DFT results

## RhCu intermetallic (Pm-3m, cubic), at 12 GPa
r2SCAN results
DOS within ~0.2 eV of EF: 1.925 states/eV per atom
avg. Fermi velocity vF: 2.789 10⁵ m/s

## GeSi11 (Cm, monoclinic)
PBE results
density ρ: 2.554 g cm⁻³
mean nearest-neighbour distance: 2.370 angstrom
lattice constant a: 16.91 angstrom
b: 3.882 angstrom
c: 7.764 angstrom
conventional unit-cell parameter β: 103.3 °

## Al3PAsSb (P3m1, trigonal)
r2SCAN results
average electron effective mass: 0.34 m_e

## chromium iron cobalt germanide CrFeCo4Ge2 (R-3m, rhombohedral), +2% biaxial strain in the (0001) plane
PBE results
net magnetic moment μ: 1.2 μB per atom